First-principles data

r2SCAN gives lanthanum-doped tetragonal HfO2 (space group P42/nmc) with La on 6.25% of its cation sites and compensating vacancies on 1.56% of its O sites (clamped to the polar phase's (111) plane at 0% biaxial strain, in its own lowest orientation, one quasi-random Hf30La2O63 cell) (remark: not checked against measurements; the tetragonal cell is distorted, and is tetragonal only on average) an ε∞ (mean) of 4.69. r2SCAN predicts that Si substituting for In at the I1 intrinsic stacking fault on (0001) in InN (P6_3mc, No. 186) (charge +1) (remark: not checked against measurements) has a dopant segregation energy at the site closest to the fault plane, taken from the side of the polar fault with the lower dopant energy, negative values meaning segregation is favored of 0.033 eV and a dopant segregation energy at the most favorable site near the fault, taken from the side of the polar fault with the lower dopant energy, negative values meaning segregation is favored of 0.002 eV. r2SCAN gives Cr_B in zinc-blende BAs (neutral, 3 unpaired electrons) (remark: rough, as an atom is too loosely held to be harmonic) a Cr self-force constant along the softest principal axis of 14.4 eV/Å², a Cr self-force constant in the principal direction of intermediate stiffness of 14.4 eV/Å² and a largest eigenvalue of the on-site force-constant matrix of Cr of 21.1 eV/Å². transition-state theory on r²SCAN+rVV10 gives the reaction Ru(chd)(CO)3 → C9H7O3Ru* + H* (by C-H scission; Ru(chd)(CO)3 = tricarbonyl(1,3-cyclohexadiene)ruthenium) at a full inhibitor layer of trimethoxy(propyl)silane (bound by Si(nPr)(OMe)3 → SiC6H15O3* + ½ H2; 1.9 per nm²) on clean (0001) surface of ruthenium (1.57 nm² cell, gas at 10 Pa) (remark: not checked against measurements; an unconfirmed saddle; the inhibitors move aside, over an unknown barrier; with estimated vibrations) a log10(A / s⁻¹) for the reaction from the adsorbed state at 250 °C of 10.2 and a common logarithm of the forward reaction rate coefficient (per second, from the adsorbed state) at 250 °C of -2.9. PBE0-D3(BJ)//ωB97X-D3(BJ) predicts that the gas-phase ion-pair formation e⁻ + Ru(CO)(NH3) → Ru(NH3)⁻ (as loosely held pieces) + CO⁺ + e⁻ (remark: not checked against measurements) has a thermochemical threshold at 0 K of 16.29 eV. DD-RSH-CAM gives F on C's site in C (Fd-3m) a 0–0 transition energy for hole capture starting from charge state -1 of 3.65 eV, a Franck–Condon shift for hole capture at charge -1 of 0.07 eV, a luminescence band maximum for radiative capture of a hole by the defect with charge -1 of 3.59 eV and an emission linewidth at 300 K for hole capture by the -1 charge state of 0.14 eV. ωB97X-D3(BJ) gives gaseous YF2 (name: yttrium difluoride) a ZPE correction of 0.082 eV. r²SCAN+rVV10 predicts that Hf0.5Zr0.5O2 (polar orthorhombic Pca2₁) doped with Ca on 3.12% of the cation sublattice and charge-balanced by vacancies on 1.56% of O sites (stress-free, one quasi-random Zr16Hf15CaO63 cell) has an average dynamical charge of Ca, Born (transverse) of 2.54 e, an average dynamical charge of Hf, Born (transverse) of 5.22 e, an average dynamical charge of Zr, Born (transverse) of 5.30 e and an average dynamical charge of O, Born (transverse) of -2.63 e.